When Cu2Ag4Au2Al [Cm] is calculated with r2SCAN+D3(BJ)-ATM+SOC, the N(E) within ~0.4 eV of EF is 0.283 states/eV per atom.

We ran r2SCAN on the As_Si defect (next to 8 Fe and 2 Si) in Fe5 Si3 [I4/mcm] (substitution level 1/12) and found that its N(E) within ~0.4 eV of EF is 0.527 states/eV per atom, its spin polarization ratio near the Fermi energy is -51.93 %, its net μ_spin per cell is 38.3 Bohr magnetons and its largest local spin magnetic moment μ_spin is 2.200 Bohr magnetons.